First-principles data

Formula; Space group; Theory; Heat of formation [eV/atom]
orthorhombic Y4NS3; Cmmm; rSCAN; -2.2
monoclinic La2Fe2AlSiC; Cm; r2SCAN; -0.4
monoclinic LuScIn4S8; C2/m; HSE06; -1.1
tetragonal Mg2ScGe; P4/mmm; PET-OMat-S (machine-learned potential); -0.4
YScPd2; Fm-3m; HSE06; -1.0
monoclinic Sc2GeS4; C2/m; PBEsol; -1.5
hexagonal MgZrAg; P6_3/mmc; PBEsol; -0.1
orthorhombic HfSn3Zr4C2; Fmmm; MACE-MPA-0 (machine-learned potential); 0.0